Calculated properties

TiRhP (Pnma) by r2SCAN meta-GGA => states at the Fermi level per eV per atom of its element (Ti 3d) 0.23, states at the Fermi level per eV per atom of its element (Rh 4d) 0.13, states at the Fermi level per eV per atom of its element (P 3p) 0.034
monoclinic Y4Mg3Rh2 (P2/m) by r2SCAN meta-GGA => states at the Fermi level per eV per atom of its element (Y 4d) 1.04, states at the Fermi level per eV per atom of its element (Rh 4d) 0.27
cubic ScHfNiPt (F-43m) by r2SCAN meta-GGA => states at the Fermi level per eV per atom of its element (Sc 3d) 0.63, states at the Fermi level per eV per atom of its element (Hf 5d) 0.86, states at the Fermi level per eV per atom of its element (Ni 3d) 0.60, states at the Fermi level per eV per atom of its element (Pt 5d) 0.28
Y2MgRh2 (Immm) by r2SCAN meta-GGA => states at the Fermi level per eV per atom of its element (Y 4d) 0.59, states at the Fermi level per eV per atom of its element (Rh 4d) 0.30
orthorhombic Y3CoGe2 (Pnma) by r2SCAN meta-GGA => states at the Fermi level per eV per atom of its element (Y 4d) 0.44, states at the Fermi level per eV per atom of its element (Co 3d) 0.77, states at the Fermi level per eV per atom of its element (Ge 4s) 0.007, states at the Fermi level per eV per atom of its element (Ge 4p) 0.19
monoclinic Y6RhS5 (C2/m) by r2SCAN meta-GGA => states at the Fermi level per eV per atom of its element (Y 4d) 0.85, states at the Fermi level per eV per atom of its element (Rh 4d) 0.23, states at the Fermi level per eV per atom of its element (S 3p) 0.068
orthorhombic Y3In3Al2 (Cmcm) by r2SCAN meta-GGA => states at the Fermi level per eV per atom of its element (Y 4d) 1.19, states at the Fermi level per eV per atom of its element (In 5s) 0.032, states at the Fermi level per eV per atom of its element (In 5p) 0.31, states at the Fermi level per eV per atom of its element (Al 3p) 0.25
Y6AuZn5 (Cmmm) by r2SCAN meta-GGA => states at the Fermi level per eV per atom of its element (Y 4d) 1.09, states at the Fermi level per eV per atom of its element (Au 5d) 0.084, states at the Fermi level per eV per atom of its element (Zn 3d) 0.017
tetragonal Yb(NH2)2 (I41/amd) by r2SCAN meta-GGA => states at the Fermi level per eV per atom of its element (Yb 5d) 0.028, states at the Fermi level per eV per atom of its element (Yb 4f) 2.66, states at the Fermi level per eV per atom of its element (N 2p) 0.016, states at the Fermi level per eV per atom of its element (H 1s) 0.007
tetragonal La2Ni3As4 (P-4m2) by r2SCAN meta-GGA => states at the Fermi level per eV per atom of its element (La 5d) 0.34, states at the Fermi level per eV per atom of its element (La 4f) 0.097, states at the Fermi level per eV per atom of its element (Ni 3d) 0.54, states at the Fermi level per eV per atom of its element (As 4s) 0.022, states at the Fermi level per eV per atom of its element (As 4p) 0.26
CaY4Al5 (P4/mmm) by r2SCAN meta-GGA => states at the Fermi level per eV per atom of its element (Ca 3d) 0.39, states at the Fermi level per eV per atom of its element (Y 4d) 0.54, states at the Fermi level per eV per atom of its element (Al 3p) 0.20
tetragonal HfTiSn (P4/nmm) by r2SCAN meta-GGA => states at the Fermi level per eV per atom of its element (Hf 5d) 0.64, states at the Fermi level per eV per atom of its element (Ti 3d) 0.67, states at the Fermi level per eV per atom of its element (Sn 5s) 0.003, states at the Fermi level per eV per atom of its element (Sn 5p) 0.094